Computed values

[transition-state theory on HSE06-D3(BJ)//r2SCAN+rVV10] Br-Si(100) surface (2×1, 1 Br on each dimer atom), etch step (*Si)2(*SiBr)SiBr + H2O(g) → (*Si)2SiBr(OH) + *SiHBr (H2O breaking the Si-Si dimer bond), 1.18 nm² surface cell (remark: r2SCAN+rVV10 missed its lab check on barriers): log10 reaction rate (s⁻¹ per free site, from gas, 1 Torr, 25 °C) = -24.2, log10 reaction rate (s⁻¹ per free site, from gas, 1 Torr, 250 °C) = -12.9, log10 reaction rate (s⁻¹ per free site, from gas, 1 Torr, 600 °C) = -6.8, log10(k/s⁻¹) for barrier crossing from the adsorbed state at 25 °C = -18.9, log10(k/s⁻¹) for barrier crossing from the adsorbed state at 250 °C = -6.9
[transition-state theory on ωB97M-V//r2SCAN+rVV10] β-Si₃N₄(0001) surface with 6.0 NH₂/nm² and 6.0 NH/nm², reaction N-H* + InMe3 → N-InMe2* + CH4 (first ligand exchange), 1.50 nm² surface cell (remark: r2SCAN+rVV10 missed its lab check on barriers): base-10 logarithm of the per-site rate (s⁻¹, per free site) of barrier crossing from the gas at 1 Torr and 100 °C = -6.3, base-10 logarithm of the per-site rate (s⁻¹, per free site) of barrier crossing from the gas at 1 Torr and 200 °C = -5.1, base-10 logarithm of the per-site rate (s⁻¹, per free site) of barrier crossing from the gas at 1 Torr and 300 °C = -4.3, base-10 logarithm of the per-site rate (s⁻¹, per free site) of barrier crossing from the gas at 1 Torr and 400 °C = -3.7, log10(k/s⁻¹) from the adsorbed state at 100 °C = -6.3, log10(k/s⁻¹) from the adsorbed state at 200 °C = -2.2
[transition-state theory on HSE06-D3(BJ)//r2SCAN+rVV10] clean Si(001) 2×1, reaction SiH3CH3(g) → SiH2CH3* + H* (dissociative adsorption) at the two atoms of one dimer (bare Ge and bare Ge), 2.36 nm² surface cell (remark: r2SCAN+rVV10 missed its lab check on barriers): base-10 logarithm of the per-site rate (s⁻¹, per free site) of barrier crossing from the gas at 1 Torr and 400 °C = 1.7, base-10 logarithm of the per-site rate (s⁻¹, per free site) of barrier crossing from the gas at 1 Torr and 600 °C = 1.9, base-10 logarithm of the per-site rate (s⁻¹, per free site) of barrier crossing from the gas at 1 Torr and 800 °C = 2.0, base-10 logarithm of the per-site rate (s⁻¹, per free site) of barrier crossing from the gas at 1 Torr and 1000 °C = 2.2, log10(k/s⁻¹) from the adsorbed state at 400 °C = 7.7, log10(k/s⁻¹) from the adsorbed state at 600 °C = 8.7
[transition-state theory on HSE06-D3(BJ)//r2SCAN+rVV10] amorphous HfO₂ with 6.7 F/nm², ligand transfer F* + SiHCl(CH3)2 → Cl* + SiHF(CH3)2, which hands Cl to a top Hf atom (originally bonded to 5 F and 1 O), 1.19 nm² surface cell (remark: r2SCAN+rVV10 missed its lab check on barriers; a higher saddle may lie on the way; one patch of a glass that a learned potential made; the barrier may be largely the molecule's release from another site; the surface is metastable, as it has a lower form): log10 of the rate per empty site in s⁻¹ for gas-phase reactant at 1 Torr crossing the barrier at 250 °C = -0.8, log10 of the rate per empty site in s⁻¹ for gas-phase reactant at 1 Torr crossing the barrier at 350 °C = -0.6, log10(k/s⁻¹) from the adsorbed state at 150 °C = -2.3, log10(k/s⁻¹) from the adsorbed state at 250 °C = 0.4, log10(k/s⁻¹) from the adsorbed state at 350 °C = 2.3
[transition-state theory on ωB97M-V//r2SCAN+rVV10] hydrogen-covered (0001) face of 4H-SiC with bilayer-high surface steps, reaction NH2(g) + H* → NH3(g) (abstraction by a radical) at a surface C atom at a step's edge, 2.62 nm² surface cell (remark: r2SCAN+rVV10 missed its lab check on barriers): base-10 logarithm of the per-site rate (s⁻¹, per free site) of barrier crossing from the gas at 1 Torr and 1100 °C = 2.6, base-10 logarithm of the per-site rate (s⁻¹, per free site) of barrier crossing from the gas at 1 Torr and 1350 °C = 2.9, base-10 logarithm of the per-site rate (s⁻¹, per free site) of barrier crossing from the gas at 1 Torr and 1600 °C = 3.1
[transition-state theory on RPBE//r2SCAN+rVV10] clean CoSi₂(111) surface terminated by a Si-Co-Si trilayer, etch step NF3(g) → F (on 1 Si) + NF2 (near the surface, with no covalent bond to it) (NF3 breaking its N-F bond), 1.10 nm² surface cell (remark: not checked against measurements; the path was followed in a higher electronic state): log10 of the rate per empty site in s⁻¹ for gas-phase reactant at 1 Torr crossing the barrier at 25 °C = -2.2, log10 of the rate per empty site in s⁻¹ for gas-phase reactant at 1 Torr crossing the barrier at 250 °C = 0.2, log10 of the rate per empty site in s⁻¹ for gas-phase reactant at 1 Torr crossing the barrier at 600 °C = 1.7
[transition-state theory on HSE06-D3(BJ)//r2SCAN+rVV10] amorphous HfF₄ (a-HfF₄), ligand transfer F* + SiCl4 → Cl* + SiFCl3, which hands Cl to a top Hf atom (originally bonded to 6 F), 1.39 nm² surface cell (remark: r2SCAN+rVV10 missed its lab check on barriers; one site of one small amorphous model): log10 of the rate per empty site in s⁻¹ for gas-phase reactant at 1 Torr crossing the barrier at 150 °C = -2.4, log10 of the rate per empty site in s⁻¹ for gas-phase reactant at 1 Torr crossing the barrier at 250 °C = -1.9, log10 of the rate per empty site in s⁻¹ for gas-phase reactant at 1 Torr crossing the barrier at 350 °C = -1.6, log10(k/s⁻¹) from the adsorbed state at 150 °C = 2.4, log10(k/s⁻¹) from the adsorbed state at 250 °C = 4.1, log10(k/s⁻¹) from the adsorbed state at 350 °C = 5.2
[transition-state theory on rev-vdW-DF2//r2SCAN+rVV10] amorphous InGaZnO4 with 6.9 OH per nm², reaction O-W(NtBu)2(NMe2)* + H2O → O-W(NtBu)2(OH)* + HNMe2 (co-reactant's ligand exchange; following O-H* + W(NtBu)2(NMe2)2 → O-W(NtBu)2(NMe2)* + HNMe2; the grafted W is bonded to one O and one OH of the surface), 1.16 nm² cell (remark: r2SCAN+rVV10 missed its lab check on barriers; a higher saddle may lie on the way; one patch of a glass that a learned potential made): base-10 logarithm of the per-site rate (s⁻¹, per free site) of barrier crossing from the gas at 1 Torr and 200 °C = -1.6, base-10 logarithm of the per-site rate (s⁻¹, per free site) of barrier crossing from the gas at 1 Torr and 300 °C = -1.1, base-10 logarithm of the per-site rate (s⁻¹, per free site) of barrier crossing from the gas at 1 Torr and 400 °C = -0.7, log10(k/s⁻¹) from the adsorbed state at 100 °C = -2.7, log10(k/s⁻¹) from the adsorbed state at 200 °C = 0.5, log10(k/s⁻¹) from the adsorbed state at 300 °C = 2.5